{"compound": "hexagonal dilithium peroxide", "space_group": "P63/mmc, no. 194", "system": "point defect N_O, 1 in 16", "method": "revPBE+D3(BJ)", "total spin moment per cell [μB]": 1, "largest local magnetic moment (spin contribution) [μB]": 0.587}
{"compound": "cadmium selenite", "space_group": "Pnma, no. 62", "system": "point defect N_O (1-fold site), 4.17% N", "method": "PBEsol", "total spin moment per cell [μB]": 1, "largest local magnetic moment (spin contribution) [μB]": 0.449}
{"compound": "2H-MoS2", "space_group": "P63/mmc", "system": "neutral Mo vacancy, 24-atom cell", "method": "r²SCAN+rVV10", "remark": "doubtful: the moment doesn't fit the electron count, so bands are partly filled on this k-mesh", "total spin moment per cell [μB]": 1.896, "largest local magnetic moment (spin contribution) [μB]": 0.221}
{"compound": "Li2PtH4", "space_group": "I4/mmm", "system": "neutral H vacancy, 28-atom cell", "method": "r2SCAN", "total spin moment per cell [μB]": 1, "largest local magnetic moment (spin contribution) [μB]": 0.327}
{"compound": "potassium tetraselenoantimonate", "space_group": "R3c, no. 161", "system": "point defect Si_Sb, 1 in 4", "method": "RPBE+D3", "total spin moment per cell [μB]": 0.999, "largest local magnetic moment (spin contribution) [μB]": 0.192}
{"compound": "Ge4 S7 Se1", "space_group": "R3m, no. 160", "system": "neutral point defect V_Ge (next to 6 S), 24-atom cell", "method": "PBE", "remark": "doubtful: the moment doesn't fit the electron count, so bands are partly filled on this k-mesh", "total spin moment per cell [μB]": 1.665, "largest local magnetic moment (spin contribution) [μB]": 0.164}
{"compound": "Ba2 O6 Ti1 Zr1", "space_group": "Fm-3m, no. 225", "system": "neutral point defect V_Zr, 40-atom cell", "method": "PBEsol", "remark": "doubtful: the moment doesn't fit the electron count, so bands are partly filled on this k-mesh", "total spin moment per cell [μB]": 3.335, "largest local magnetic moment (spin contribution) [μB]": 0.241}
{"compound": "Br3 Cl3 V2", "system": "point defect S_Cl in a sheet, 16.7% S", "method": "r2SCAN", "total spin moment per cell [μB]": 7, "largest local magnetic moment (spin contribution) [μB]": 1.740}
{"compound": "layered Li2MnO3", "system": "neutral point defect V_Mn, 36-atom cell", "method": "r2SCAN", "remark": "doubtful: the moment doesn't fit the electron count, so bands are partly filled on this k-mesh", "total spin moment per cell [μB]": 0.793, "largest local magnetic moment (spin contribution) [μB]": 2.420}
{"compound": "Ga3AlP3As", "space_group": "P3m1", "system": "neutral Al vacancy, 32-atom cell", "method": "LDA", "remark": "doubtful: the moment doesn't fit the electron count, so bands are partly filled on this k-mesh", "total spin moment per cell [μB]": 0.658, "largest local magnetic moment (spin contribution) [μB]": 0.226}
{"compound": "Ba2 O9 Sr1 Ti3", "space_group": "P4mm, no. 99", "system": "neutral point defect V_Ba (site 2 of 2), 30-atom cell", "method": "PBE0", "remark": "doubtful", "total spin moment per cell [μB]": 0.496, "largest local magnetic moment (spin contribution) [μB]": 0.077}
{"compound": "Ge1 O6 Si2", "space_group": "C2, no. 5", "system": "point defect In_Ge, 1 in 4", "method": "LDA", "total spin moment per cell [μB]": 1, "largest local magnetic moment (spin contribution) [μB]": 0.109}
{"compound": "Hf4 S10 Ti1", "space_group": "P-1, no. 2", "system": "neutral point defect V_S (site 2 of 5), 30-atom cell", "method": "optB88-vdW", "remark": "doubtful", "total spin moment per cell [μB]": 0.463, "largest local magnetic moment (spin contribution) [μB]": 0.201}
{"compound": "Si7Ge", "space_group": "P-43m", "system": "P substituting for Ge, 1 in 4", "method": "r2SCAN", "remark": "doubtful", "total spin moment per cell [μB]": 0.207, "largest local magnetic moment (spin contribution) [μB]": 0.005}
{"compound": "In6 N1 P5", "space_group": "P2, no. 3", "system": "neutral point defect In_P (site 3 of 3), 24-atom cell", "method": "PBE", "remark": "doubtful", "total spin moment per cell [μB]": 0.222, "largest local magnetic moment (spin contribution) [μB]": 0.033}
{"compound": "Hf1 O8 Sn3", "space_group": "Pmmm, no. 47", "system": "neutral point defect V_Sn (site 3 of 3), 24-atom cell", "method": "PBEsol", "total spin moment per cell [μB]": 3.99, "largest local magnetic moment (spin contribution) [μB]": 0.469}
{"compound": "In1 N2 Sc1", "space_group": "R-3m, no. 166", "system": "neutral point defect V_Sc, 28-atom cell", "method": "HSE06", "remark": "doubtful", "total spin moment per cell [μB]": 3}
{"compound": "rutile germanium(IV) oxide", "space_group": "P42/mnm, no. 136", "system": "point defect P_O, 1 in 16", "method": "HSEsol", "total spin moment per cell [μB]": 0.993, "largest local magnetic moment (spin contribution) [μB]": 0.429}
{"compound": "Ge1 N8 Si5", "space_group": "R-3m, no. 166", "system": "neutral point defect V_Si (6-fold site), 28-atom cell", "method": "r2SCAN", "remark": "doubtful", "total spin moment per cell [μB]": 4}
{"compound": "Mo1 S1 Se7 W3", "space_group": "P3m1, no. 156", "system": "point defect Sb_Se (site 7 of 7), 1 in 28", "method": "r2SCAN", "remark": "doubtful: the moment doesn't fit the electron count, so bands are partly filled on this k-mesh", "total spin moment per cell [μB]": 0.861, "largest local magnetic moment (spin contribution) [μB]": 0.117}
{"compound": "CrZrO3", "space_group": "Pnma", "system": "N substituting for O (2-fold site), 8.33% N", "method": "BLYP", "remark": "not the ground state; doubtful: the moment doesn't fit the electron count, so bands are partly filled on this k-mesh", "total spin moment per cell [μB]": 14.48, "largest local magnetic moment (spin contribution) [μB]": 3.449}
{"compound": "Mg3 Se1 Te2", "space_group": "I-4m2, no. 119", "system": "neutral point defect V_Mg (next to 4 Te), 30-atom cell", "method": "r2SCAN", "total spin moment per cell [μB]": 2, "largest local magnetic moment (spin contribution) [μB]": 0.237}
{"compound": "Ba2BiTaO6", "space_group": "R-3", "system": "Ag substituting for Ba, 1 in 6", "method": "RPBE", "remark": "doubtful: the moment doesn't fit the electron count, so bands are partly filled on this k-mesh", "total spin moment per cell [μB]": 0.550, "largest local magnetic moment (spin contribution) [μB]": 0.046}
{"compound": "Al2 Nb1 O8 Ta1", "space_group": "Pnc2, no. 30", "system": "point defect W_Ta, 1 in 4", "method": "PBEsol", "total spin moment per cell [μB]": 1, "largest local magnetic moment (spin contribution) [μB]": 0.568}